Crystal; Symmetry; Method; Result
Sc2ZnSi2; P4/mbm; r²SCAN; "interband ε2 at 3 eV 16; interband ε2 at 5 eV 11"
Rb2AuCl; Cmcm; r²SCAN+rVV10; "Rb 4p PDOS per atom integrated over occupied states 6.0; VBM-referenced center of mass of the occupied Rb 4p partial DOS -11.75 eV; Au 5d PDOS per atom integrated over occupied states 9.9; VBM-referenced center of mass of the occupied Au 5d partial DOS -3.05 eV; Cl 3p PDOS per atom integrated over occupied states 5.8; VBM-referenced center of mass of the occupied Cl 3p partial DOS -3.94 eV"
La4RhSSe2; P2/m; r²SCAN+rVV10; "Drude plasma frequency 2.50 eV; rms Fermi velocity ⟨v_F²⟩^(1/2) 3.09 ×10⁵ m/s; interconnect figure of merit ρλ 26.0 ×10⁻¹⁶ Ω m²; minimum unscreened plasma frequency 1.91 eV; highest plasma frequency ωp in any direction 3.15 eV; product of bulk resistivity and mean free path (ρ0λ) along the optimal axis 17.0 ×10⁻¹⁶ Ω m²"
BaO8P2Y; C2/m; r²SCAN; "ΔE to next VB (same spin) 0.09 eV; absolute energy difference between the majority- and minority-spin VBMs 0.05 eV"
Ag2BaGeS2Se2; Fmm2; r²SCAN+rVV10; atomic volume 24.7 A^3/atom
KO6OsTe; P312; r²SCAN; "principal component of the electric field gradient at the potassium site -2.23 ×10²¹ V/m²; quadrupole asymmetry parameter for potassium 0.02; magnitude of e²qQ/h at the K site 3.25 MHz; max. NQR freq. (K) 1.63 MHz; principal component of the electric field gradient at the tellurium site 6.06 ×10²¹ V/m²; quadrupole asymmetry parameter for tellurium 0.24"
CoNaNi2O6; C2/m; r²SCAN+U; atomic volume 11.2 A^3/atom
Ag3ScZn4; P4/mmm; r²SCAN; "absorption cross section per particle volume (C_abs/V) for a small sphere immersed in water, 400 to 700 nm 16 μm²/μm³; absorption cross section per particle volume (C_abs/V) for a small sphere immersed in water, 700 to 1350 nm 5.0 μm²/μm³"
1T-Se2Ta; -; r²SCAN+rVV10; "spectral width of the indefinite-permittivity range 0.39 eV; interband ε2 averaged over 800–2500 nm 14"
La2NiN; Cmcm; r²SCAN; "shear modulus G 36.2 GPa; Young's modulus of elasticity 94.5 GPa; Poisson ratio (ν) 0.31; crystallographic density Dx 7.11 g/cm3; bulk modulus 81.7 GPa; AU 0.07"
C13H22O2; P21; r²SCAN+rVV10; "a-axis hole mass mh,a 2.2 m_e; effective mass of holes in the b direction 4.0 m_e"
CaF6Pb; Fm-3m; r²SCAN; "Pugh ratio (K/G) 2.54; vl 4.82 km s⁻¹; vt 2.45 km s⁻¹; average acoustic velocity 2.74 km s⁻¹; T_Debye 301 K; κL,min 0.73 W/(m K)"
NASICON-type As3O12RbZr2; -; HSE06; computed energy gap 6.47 eV
CaRhAl11; C2/m; r²SCAN; elastic stiffness C46 -5.7 GPa
EuPd2Y; Amm2; r²SCAN; "Eu 5d PDOS per atom integrated over occupied states 1.7; DOS-weighted average of E − EF over occupied Eu 5d states -2.36 eV; Eu 4f PDOS per atom integrated over occupied states 6.8; DOS-weighted average of E − EF over occupied Eu 4f states -0.35 eV; Y 4d PDOS per atom integrated over occupied states 1.7; DOS-weighted average of E − EF over occupied Y 4d states -2.26 eV"
O12TiTl2W3; C2; r²SCAN; computed energy gap 3.33 eV